First-principles data

Q: What does DFT-r2SCAN give for substitutional arsenic on the selenium site in antifluorite Li<sub>2</sub>Se (space group Fm-3m) (sublattice concentration 1/16)?
A: The net spin moment of the cell is 1 μB and the largest spin moment on one atom is 0.312 μB.

Q: What does RPBE+D3 give for substitutional cadmium on the gold site in AuRb (space group Pm-3m) (sublattice concentration 1/16) (remark: doubtful)?
A: The net spin moment of the cell is 0.002 μB and the largest spin moment on one atom is 0.000 μB.